Crystal & Symmetry & System & Method & Remark & Mean electron mass [m_e] \\
\hline
Mo$_{4}$S$_{3}$Se$_{2}$Te$_{3}$ & Pm & +2% biaxial strain in the (001) plane & LDA & doubtful & 0.61 \\